When an O atom (neighbours Zn at 1.99 Å (which has 4 O), Zn at 2.03 Å (4 O), Ga at 2.09 Å (5 O), In at 2.19 Å (6 O); 3.19 Å from the defect) at an O vacancy holding two H (charge 0; as two H on metals; the missing O was bonded to 1 In, 1 Ga and 2 Zn; nearest metals Ga at 1.9 Å, Zn at 2.1 Å, Zn at 3.1 Å, In at 3.3 Å and In at 3.4 Å) in amorphous phase of InGaZnO$_{4}$ (270 K/ps quench) is calculated with LAK ΔSCF on r2SCAN geometries (remark: not checked against measurements; a learned potential made the glass; includes a lasting rearrangement of the glass), the core-level O 1s binding-energy shift (relative to its element's mean in the defect-free film) is 0.23 eV. We ran HSE06 on an O vacancy holding one H (charge 0; as H on metal; the missing O was bonded to 1 In and 3 Ga; nearest metals Ga at 2.1 Å, In at 2.1 Å, Ga at 2.3 Å, Ga at 2.4 Å and Ga at 3.3 Å) in amorphous ternary oxide containing indium and gallium in a mole ratio of 1 to 2 (remark: not checked against measurements; a learned potential made the glass) and found that its energy relative to the mean of the two neighbouring charge states (positive if this form is never stable) is 0.77 eV. When the band of the bend of OH bonded to Mo and Zn (the lower in wavenumber of 2 such; one mode per cell) at the reacting site after the step O-H* + MoO2Cl2 → O-MoO2Cl* + HCl on hydroxyl-covered wurtzite-type ZnO(0001) with 5.6 bridged OH groups per nm² (supercell cross-section 1.1 nm²) is calculated with rev-vdW-DF2 (remark: not checked against measurements; the slab has an unscreened polarization field; the product may have lower forms), the infrared intensity (per cell, field normal to the surface) is 19 km/mol. We ran r²SCAN on a Zn atom (bonded to 4 O; to 5 O without the defect; 2.73 Å from the defect) at interstitial H (charge -1; as H on metal; nearest metals In at 1.8 Å, In at 2.3 Å, In at 2.4 Å, Zn at 2.7 Å and In at 3.4 Å) in a-InGaZnO (In:Ga:Zn = 5:1:3) (remark: such values missed their lab check; a learned potential made the glass; usually not the lowest form at this charge; includes a lasting rearrangement of the glass) and found that its quadrupole coupling C_Q of ⁶⁷Zn is 27.3 MHz and its field-gradient asymmetry η is 0.14. We ran transition-state theory on r2SCAN+rVV10 on the reaction BuSH → SBu* + H* (by S-H scission; BuSH = butanethiol) on Ge(100)-(2×1) with H-Ge-Ge-H surface dimers (one H per dimer atom) (1.28 nm² slab cell, gas phase at 10 Pa) (remark: this method missed its lab check on sticking probabilities) and found that its Arrhenius activation energy of the reaction from the adsorbed state (250 °C) is 1.32 eV, its log10 of the prefactor of the reaction from the adsorbed state in s⁻¹ (250 °C) is 12.2, its log10 of the rate constant of the reaction from the adsorbed state in s⁻¹ (250 °C) is -0.5, its log10 of the reverse rate constant in s⁻¹ (250 °C) is -0.2 and its log10 of the forward rate per site in s⁻¹, ignoring the reverse reaction (250 °C) is -10.0. We ran ωB97X-D3(BJ) on the gas-phase reaction SnCl$_{2}$ + N$_{2}$H$_{4}$ → Sn(NH$_{2}$NH)Cl + HCl and found that its reaction entropy at 298 K and 1 bar is -16.2 J/(mol K) and its zero-point contribution to the reaction enthalpy is -12.5 kJ/mol. We ran PBEsol on rescaled r2SCAN geometries on one phosphorus atom captured by a single vacancy in molybdenum (space group Im$\bar{3}$m, cubic) (remark: not checked against measurements) and found that its log10 of the vacancies per host atom needed to trap half of the P (100 °C) is -96.8, its log10 of the vacancies per host atom needed to trap half of the P (400 °C) is -54.0 and its log10 of the vacancies per host atom needed to trap half of the P (800 °C) is -34.2. When Hf-alloyed SrTiO$_{3}$ perovskite with 1 Hf on the Ti sublattice per 4 formula units ((111)-oriented film under -2% biaxial strain, space group P1, pseudocubic axes with a ≤ b ≤ c) is calculated with PBEsol on r2SCAN+rVV10 geometries (remark: not checked against measurements; for one orientation of the dopants), the mean Born effective charge of Ti along a is 6.85 e, the mean Born effective charge of Ti along b is 6.88 e, the mean Born effective charge of Ti along c is 6.59 e, the mean Born effective charge of O along a is -3.08 e, the mean Born effective charge of O along b is -3.09 e and the mean Born effective charge of O along c is -3.05 e. When an O atom (bonded to 2 In and 2 Ga at 1.88 to 2.27 Å) in amorphous ternary oxide containing indium and gallium in a mole ratio of 1 to 1 (undefected host, quenched structure no. 4) is calculated with LAK on r2SCAN geometries (remark: such values missed their lab check; a learned potential made the glass), the quadrupole coupling C_Q of ¹⁷O is -3.21 MHz. We ran r2SCAN+rVV10 on a free-standing (101) film of 6 cation layers cut from rutile (P42/mnm) TiO2 (2×1 cell, with 2 HF taken up on each face per 50 Å² cell) (remark: not checked against measurements) and found that its surface energy (mean of both faces, relative to the crystal and free HF at 0 K) is 0.2 J/m² and its energy change from the bare film (per HF taken up, negative if favorable) is -2.030 eV. When gaseous ZnEtF (name: ethylfluorozinc) is calculated with CCSD(T)//ωB97X-D3(BJ), the vertical ionization energy is 10.58 eV. We ran PBE0-D3(BJ)//ωB97X-D3(BJ) on the gas-phase dissociative electron attachment e⁻ + MoCl(OEt) → MoCl + OEt⁻ (remark: not checked against measurements) and found that its thermochemical threshold energy at 0 K is 1.95 eV. We ran rev-vdW-DF2 on the reaction CH2C(CH2)NCCHN* → CH2C(CH2)NC* + HCN* on Ni-terminated δ-Ni2Si(100) (axes b < a < c) (remark: this method missed its lab check) and found that its activation barrier from the adsorbed reactant is 1.15 eV. We ran r2SCAN with semicore states on an O atom (bonded to 3 In at 2.06 to 2.11 Å) in a-InGaZnO (In:Ga:Zn = 4:2:3) (undefected host, quenched structure no. 6) (remark: such values missed their lab check; a learned potential made the glass) and found that its quadrupole coupling C_Q of ¹⁷O is 4.54 MHz. When NH$_{3}$* + Cl* → NH$_{2}$* + HCl* on Al-terminated RuAl(100) is calculated with harmonic transition-state theory on rev-vdW-DF2 (remark: this method missed its lab check on barriers), the log10 of the backward rate constant in s⁻¹ (300 °C, per site at unit coverages) is 10.8. We ran r2SCAN+rVV10 on a 4-atom Mo cluster on hydroxylated α-Al2O3(0001), with 15.3 bridging OH per nm² (lowest form found, unreacted with the surface) (remark: this method missed its lab check) and found that its energy per atom relative to the bulk metal is 3.49 eV, its binding energy per atom against free atoms (positive if bound) is 2.50 eV and its energy to split into adsorbed clusters of 2 and 2 atoms is 2.04 eV.